Computed values

At the MACE-MPA-0 (machine-learned potential) level, IrNi3Si4 in Pm (+1% biaxial strain in the (100) plane) shows an energy relative to the unstrained structure of 1.852 meV per atom and an average in-plane normal stress (+ tensile, − compressive) of 2.291 GPa. According to DFT-PBE, Hf1 O6 Pb2 Ti1 in I4/m, tetragonal ((001) biaxial strain, ε = -0.75%) has an energy relative to the unstrained structure of 1.388 meV per atom and an average in-plane normal stress (+ tensile, − compressive) of -2.060 GPa.